First-principles data

[PBE0-D3(BJ)] gaseous YI3: Y-I bond distance, center to ligand = 2.796 angstrom, central Y atomic charge from intrinsic atomic orbitals = 1.03 e, q_Bader(Y), central atom = 1.97 e